At the DFT (LDA) level, trigonal Se (space group P3121) (+1.6% biaxial strain in the (11-20) plane) shows a calculated band gap of 0.6 eV. As measured, unstrained Se (P3121) has a band gap of 1.8 eV (298 K). At the r2SCAN+D3(BJ) level, tetragonal Li₂TlGaTe₄ (space group I4̄) (remark: without LO-TO splitting) shows an ω_max(Γ) of 350 cm⁻¹. According to vdW-DF-cx, LaPtP (space group I41md) has a volume per atom of 21 Å³ per atom. At the PBEsol+D3 level, monoclinic Ag₃SnF₇ (space group Cm) shows a calculated lowest direct bandgap of 0.568 eV. At the BLYP level, tetragonal SrAg₂Se₂ (space group I4/mmm) shows an effective mass of electrons of 0.08 mₑ. At the mBEEF level, cubic Sc₆SiGeC₂ (space group Fm3̄m) shows an electronic density of states near the Fermi level (within about 0.4 eV) of 0.441 states/eV per atom and an excess enthalpy over a mechanical mixture of Pm3̄m Sc₃SiC and Pm3̄m Sc₃GeC of 0.551 meV atom⁻¹. At the SCAN+rVV10 level, SeP2O6F2 (space group P-3) shows a volume per atom of 13 Å³ per atom. According to DFT-HSE06, NbTa2Mo6 (space group P-31m) has a calculated band gap of 0.0 eV. At the DFT-r2SCAN level, In3AlP4 (space group Pm) shows a D_calc of 4.226 g/cm^3, an average nearest-neighbor distance of 2.462 Å, a unit cell dimension a of 6.720 Å, a unit cell dimension b of 4.087 Å, a c-axis lattice parameter of 7.087 Å and a conventional-cell β of 90.05 deg. According to HISS, cubic MoSe₂ (space group Pa3̄) has a calculated band gap of 0.0 eV. In the lab, MoSe2 (P63/mmc) shows a band gap of 1.1 eV (n-type). At the DFT-HSE06 level, orthorhombic AgLaY (space group Cmcm) (with the lattice vectors of MgLaY) shows an electronic density of states near the Fermi level (within about 0.2 eV) of 0.999 states/eV per atom. According to TM, cubic Rh₃Pt (space group Pm3̄m) has an electronic density of states near the Fermi level (within about 0.2 eV) of 1.569 states/eV per atom, an average electron speed at the Fermi level of 4.127 10⁵ m/s and a total-energy difference E − E_I4/mmm of 4.29 meV atom⁻¹. At the DFT-HSE06 level, cubic Zr₃GaC (space group Pm3̄m) shows a calculated band gap of 0.0 eV. According to PET-OMat-S (machine-learned potential), tetragonal Cu₈Co (space group I4/mmm) has a formation enthalpy of 0.1 eV/atom. According to DFT-PBEsol, In3NP2 (space group P63mc) (remark: without LO-TO splitting) has an ω_max(Γ) of 502 cm⁻¹. At the LDA (VWN) level, monoclinic Na₂ScSbS₄ (space group P2/m) shows a calculated band gap of 1.3 eV. At the PET-OMAD-S (machine-learned potential) level, rhombohedral ScLiSe₂ (space group R3m) shows a stiffness matrix element C11 of 83.28 GPa, a stiffness matrix element C12 of 27.15 GPa, a stiffness matrix element C13 of 19.18 GPa, a stiffness matrix element C33 of 92.42 GPa and a stiffness matrix element C44 of -5.43 GPa. According to MACE-MPA-0 (machine-learned potential), hexagonal Co₃Zn (space group P6̄m2) has a Voigt–Reuss–Hill shear modulus of 73.35 GPa, a Young's modulus (Voigt–Reuss–Hill average) of 191.7 GPa, a stiffness matrix element C11 of 272.6 GPa, a stiffness matrix element C12 of 130.8 GPa, a stiffness matrix element C13 of 98.31 GPa and a stiffness matrix element C33 of 288.4 GPa. According to MACE-MPA-0 (machine-learned potential), triclinic GaPOSe₃ (space group P1) has a formation enthalpy of -0.7 eV/atom. At the DFT-HSE06 level, tetragonal Pb₆HgTe₇ (space group I4/mmm) shows a volume per atom of 34 Å³ per atom. According to PET-OMat-S (machine-learned potential), Ca2H3Br (space group P-3m1) has a wavenumber of the lowest-lying optical phonon at the Brillouin zone centre (negative if imaginary) of 90.78 cm⁻¹. At the DFT-PBEsol level, ScBiAl2O6 (space group R3) shows a formation enthalpy of -2.7 eV/atom. According to WC, PtPdNi4 (space group F-43m) (on the lattice of MnPdNi4) has a magnetization M of 0.5 μB/atom. According to MS-PBEl, orthorhombic Sn₂Si₂CGe₃ (space group Amm2) (external pressure of 4 GPa) has an electronic density of states near the Fermi level (within about 0.2 eV) of 0.122 states/eV per atom.